Calculated properties

Task: estimate the SG4 result for a free-standing 2D crystal of NaTaBr6 in C2/m, #12 (2 ML).
Answer: electron affinity 4.79 eV

Task: estimate the r²SCAN result for TeSeO4 in C2221 (remark: doubtful).
Answer: direction-averaged hole mass mh (harmonic mean) 2.258 m0

Q: What does GW (G₀W₀@PBEsol) give for K3H2Cl in P-3m1?
A: The calculated bandgap energy is 6.03 eV.

Q: What does SG4 give for a (001)-oriented surface of YNi2Zn in Pmma, #51 (13.0 Å thin film)?
A: The workfunction is 3.40 eV.

Q: What does r²SCAN give for ScTiTaO6 in P4_2nm, #102?
A: The effective mass of electrons is 2.06 m0.

Task: estimate the SOGGA result for a (110)-oriented film of Rb2MnCu2Te4 (roughly 8 angstroms thick, using the ordered phase's crystallographic axes).
Answer: magnetic moment per atom 0.33 μB/atom

Q: What does MACE-MPA-0 (machine-learned potential) give for MgLaAu2Zn2 in P-3m1, #164?
A: The volume per atom is 21.0 Å3/atom.

Q: What does r²SCAN give for Na6CoSe4 in P63mc?
A: The lattice constant a is 9.257 Å and the c lattice constant is 7.122 Å.
When it is measured, a = 9.306, c = 7.167 Å (Na6ZnO4 type).

Task: estimate the SevenNet-l3i5 (machine-learned potential) result for a (010)-oriented surface of Sn4OF6 in P2_12_12_1, #19 (10.7 Å thin film).
Answer: E_surf 0.10 J m-2

Q: What does LDA give for Si incorporated on the N sublattice (site 6 of 8) in Sc4GaAl3N8 in Cm, #8 (1/24 substitution)?
A: The net spin magnetic moment per cell is 0.929 Bohr magnetons and the maximum site-projected spin moment is 0.159 Bohr magnetons.

Q: What does HSE give for a (100)-oriented film of SrMgPd (t ≈ 8 Å, outermost Pd atoms replaced with Si)?
A: The electronic density of states near the Fermi level (within about 0.2 eV) is 0.430 states/eV per atom.

Task: estimate the GGA-PBEsol result for a (001)-oriented surface of Mg2SiO4 in Fddd, #70 (8.1 Å thin film).
Answer: E_surf 1.17 J m-2